DFT results

According to HSE, SnGe3Te4 in R3m has a computed least direct gap of 0.22 eV.
At the GGA-PBEsol level, Zr4Rh2N in Fd-3m shows a shear modulus of 65 GPa and a Young's modulus of 174 GPa.
According to r²SCAN, BeHgGe2P4 in I-4 has an energy of formation of -0.1 eV per atom.
According to r2SCAN for the defects, against the other code's G0W0 band edges, cadmium metaarsenate in P-31m has a p-type doping limit above G0W0's valence-band top of 1.98 eV and a n-type doping limit below G0W0's conduction-band bottom of -0.32 eV.
According to HSE06+D3, CuGaSnS4 in I-4 has a computed least direct gap of 2.31 eV, a computed band gap with spin-orbit coupling of 2.31 eV, a density of 4.30 g/cm³ and an energy above competing phases of 46 meV/atom.
According to r²SCAN, Sc5As4S in Immm has an elongation of the equilibrium shape of 1.01, a flatness of the equilibrium shape of 1.001, a mean surface energy of the equilibrium shape of 0.70 J/m², a formation energy of a 5 nm particle of -1.591 eV per atom and a sphericity of the equilibrium shape of 0.81.
At the r²SCAN level, the beryllium interstitial in Ti5TaC5 in C2/m shows a binding energy of one added Be atom of -1.55 eV, a volume that one added Be atom takes up of 5.3 Å³ and a change of the cell's net moment with one Be atom added of 0.00 μB.
At the r²SCAN level, HfMoMn in Imma shows a net moment of 0.0 μB per atom.